compound & space group & system & functional & remark & result \\
\hline
alpha-quartz SiO$_{2}$ & - & C at the O position paired with interstitial Cu, net spin 1 μB at charge +2 and 2 μB at charge +1 & DD-r2SCAN & may be a broken-symmetry spin state; the spin is unsure; one vibration describes it poorly; such barriers missed their lab check, and real ones can be far lower & Marcus capture barrier (hole capture at charge +1) 0.41 eV \\
rutile (TiO$_{2}$) & - & Tc at the Ti position, net spin 3 μB at charge 0 and 2 μB at charge -1 & DD-r2SCAN & depends on the cell's size; the host also self-traps holes; from an extrapolated curve; such barriers missed their lab check, and real ones can be far lower & Marcus capture barrier (hole capture at charge -1) 1.50 eV \\
bixbyite In$_{2}$O$_{3}$ & - & Mg at the In position paired with an In vacancy defect, on the In site with 6 O neighbours at a mean 2.18 Å and the In site with 6 O neighbours at a mean 2.19 Å, net spin 0 μB at charge -2 and 1 μB at charge -3, in a metastable form at charge -2 & DD-r2SCAN & one charge is never the lowest (negative U); a lower electronic state was found; the pair isn't bound at some charges; one vibration describes it poorly; the host also self-traps holes; from an extrapolated curve; such barriers missed their lab check, and real ones can be far lower & Marcus capture barrier (hole capture at charge -3) 0.08 eV \\
4H-SiC & P63mc & vanadium (V, which isn't a vacancy) on Si's site next to interstitial H, on the hexagonal site of Si, net spin 2 μB at charge 0 and 1 μB at charge -1, in a metastable form at charge 0 & DFT (r2SCAN) & a lower electronic state was found; the carrier moves to other atoms on the way, and a lower barrier may exist; one vibration describes it poorly; from an extrapolated curve; such barriers missed their lab check, and real ones can be far lower & Marcus capture barrier (hole capture at charge -1) 0.00 eV \\
baddeleyite-type HfO$_{2}$ & - & Ti at the Hf position paired with interstitial H, net spin 1 μB at charge 0 and 0 μB at charge -1, in a metastable form at charge 0 & DFT (r2SCAN) & one charge is never the lowest (negative U); one vibration describes it poorly; the host also self-traps holes; from an extrapolated curve; such barriers missed their lab check, and real ones can be far lower & Marcus capture barrier (hole capture at charge -1) 0.02 eV \\
HfZrO$_{4}$ & Pc, no. 7 & Cr at the Hf position, net spin 3 μB at charge -1 and 4 μB at charge -2 & HISS & such barriers missed their lab check, and real ones can be far lower & Marcus capture barrier (electron capture at charge -1) 0.01 eV \\